Computed values

[HSE06-D3(BJ)//r2SCAN+rVV10] bulk solid phase of Al₂O₃ in R-3c, etch reaction 1/2 Al2O3(s) + 3 HCl(g) + 2 pyridine(g) → AlCl3(py)2(g) + 1.5 H2O(g) (py = pyridine) (remark: only r2SCAN+rVV10 has a lab check's verdict): energy of the overall reaction per atom removed = -0.95 eV
[ωB97M-V//r2SCAN+rVV10] defective α-AlF₃(011̄2) surface with one AlF₃ added as an ad-unit, reaction Al* + 3 F* + 2 HNMe2(g) → AlF(NMe2)2(g) + 2 HF(g) at the added Al atom (originally bonded to 5 F), 1.92 nm² surface cell (remark: r2SCAN+rVV10 missed its lab check on which materials etch): energy of the overall reaction per atom removed = 5.27 eV
[ωB97M-V//r2SCAN+rVV10] (1̄11) crystal plane of beta-phase ZrF₄, as a surface, reaction Zr* + 4 F* + SiI4(g) → Zr vacancy + ZrF3I(g) + SiFI3(g) at a top Zr atom (originally bonded to 6 F), 1.80 nm² surface cell (remark: r2SCAN+rVV10 missed its lab check on which materials etch): energy of the overall reaction per atom removed = 2.52 eV
[rev-vdW-DF2//r2SCAN+rVV10] bulk solid phase of HfF₄ in C2/c, etch reaction HfF4(s) + 3 C2H6(g) → HfF(C2H5)3(g) + 3 HF(g) (remark: only r2SCAN+rVV10 has a lab check's verdict): energy of the overall reaction per atom removed = 9.26 eV
[ωB97M-V//r2SCAN+rVV10] bulk solid phase of CoCl₂ in R-3m, etch reaction CoCl2(s) + 2 HCOOH(g) → Co(HCOO)2(g) + 2 HCl(g) (remark: only r2SCAN+rVV10 has a lab check's verdict): energy of the overall reaction per atom removed = 2.67 eV
[HSE06-D3(BJ)//r2SCAN+rVV10] hexacoordinate site on the (011̄2) face of GaF₃, reaction Ga* + 3 F* + HCl(g) → Ga vacancy + GaF2Cl(g) + HF(g) at a top Ga atom (originally bonded to 6 F), 2.01 nm² surface cell (remark: r2SCAN+rVV10 missed its lab check on which materials etch): energy of the overall reaction per atom removed = 3.64 eV
[r2SCAN+rVV10] clean In₂O₃(111) surface of the bixbyite phase, reaction In* + 3 HCl(g) + PEt3(g) → In vacancy holding 3 H + InCl3(PEt3)(g) at a top In atom (originally bonded to 5 O), 1.78 nm² surface cell (remark: not checked against measurements; the last uptake includes an O atom's return to its site): energy of the overall reaction per atom removed = -3.06 eV
[RPBE//r2SCAN+rVV10] HfO₂(1̄11) (monoclinic, chlorinated surface, 9.2 Cl/nm²), reaction Hf* + 4 Cl* + 2 N2H4(g) → Hf vacancy + HfCl4(N2H4)2(g) at a top Hf atom (originally bonded to 4 O and 3 Cl), 1.31 nm² surface cell (remark: not checked against measurements; includes the strain of a crowded layer; may include a rearrangement of the surface): energy of the overall reaction per atom removed = -3.64 eV
[HSE06-D3(BJ)//r2SCAN+rVV10] (0001) facet of LaF₃, reaction La* + 3 F* + Hacac(g) → La vacancy + LaF2(acac)(g) + HF(g) at a top La atom (originally bonded to 9 F), 1.33 nm² surface cell (remark: r2SCAN+rVV10 missed its lab check on which materials etch): energy of the overall reaction per atom removed = 5.38 eV
[ωB97M-V//r2SCAN+rVV10] bulk solid phase of InF₃ in R-3c, etch reaction InF3(s) + 2 HNMe2(g) → InF(NMe2)2(g) + 2 HF(g) (remark: only r2SCAN+rVV10 has a lab check's verdict): energy of the overall reaction per atom removed = 4.46 eV
[HSE06-D3(BJ)//r2SCAN+rVV10] fluorinated monoclinic HfO2(-111), with 18.3 F per nm², reaction Hf* + 4 F* + 4 Hacac(g) → Hf vacancy + Hf(acac)4(g) + 4 HF(g) at a top Hf atom (originally bonded to already come out onto the surface, 6.3 Å from its site, and has 6 F), in a rebuilt form of the surface, 1.31 nm² cell (remark: r2SCAN+rVV10 missed its lab check on which materials etch; the surface has many rebuilt forms, and lower ones may exist; the surface is metastable, as it has a lower form): energy of the overall reaction per atom removed = 2.70 eV
[r2SCAN+rVV10] ScF3(100) at its fivefold site, reaction Sc* + 3 F* + HCOOH(g) → Sc vacancy + ScF2(HCOO)(g) + HF(g) at a top Sc atom (originally bonded to 5 F), 1.62 nm² cell (remark: this method missed its lab check on which materials etch; the vacancy's form may be peculiar to r2SCAN+rVV10): energy of the overall reaction per atom removed = 5.03 eV
[HSE06-D3(BJ)//r2SCAN+rVV10] SnO₂(110) (rutile, fluorinated, F coverage 9.3 nm⁻²), reaction Sn* + 4 F* + HCOOH(g) → Sn vacancy + SnF3(HCOO)(g) + HF(g) at a top Sn atom (originally bonded to 5 O and 1 F), 1.29 nm² surface cell (remark: r2SCAN+rVV10 missed its lab check on which materials etch; sensitive to the slab's thickness): energy of the overall reaction per atom removed = 5.56 eV
[RPBE//r2SCAN+rVV10] clean (101̄0) facet of wurtzite-structure ZnO, reaction Zn* + 2 HCl(g) + DME(g) → Zn vacancy holding 2 H + ZnCl2(DME)(g) (DME = 1,2-dimethoxyethane) at a top Zn atom (originally bonded to 3 O), 1.34 nm² surface cell (remark: not checked against measurements): energy of the overall reaction per atom removed = -2.01 eV
[ωB97M-V//r2SCAN+rVV10] bare (010) surface of β-Ga₂O₃, reaction Ga* + 3 HCl(g) + 2 NH3(g) → Ga vacancy holding 3 H + GaCl3(NH3)2(g) at a top Ga atom (originally bonded to 3 O), 1.37 nm² surface cell (remark: not checked against measurements; the surface is metastable, as it has a lower form): energy of the overall reaction per atom removed = -6.00 eV
[rev-vdW-DF2//r2SCAN+rVV10] bulk solid phase of CuCl₂ in C2/m, etch reaction CuCl2(s) + 2 C2H6(g) → Cu(C2H5)2(g) + 2 HCl(g) (remark: only r2SCAN+rVV10 has a lab check's verdict): energy of the overall reaction per atom removed = 4.38 eV